{"compound": "CaClNSr", "space_group": "R3m, rhombohedral", "method": "r2SCAN", "mean atomic volume [A^3/atom]": 20.9}
{"compound": "AsBiBr₄Sb₂Sr₈", "space_group": "Pm, monoclinic", "method": "PBEsol", "mean atomic volume [A^3/atom]": 34.9}
{"compound": "Ga₆Mn₅", "space_group": "Immm, orthorhombic", "method": "SevenNet-l3i5 (machine-learned potential)", "mean atomic volume [A^3/atom]": 13.7}
{"compound": "Sn2Ag3AuIn2Bi2", "space_group": "P3m1", "method": "r2SCAN", "mean atomic volume [A^3/atom]": 28.7}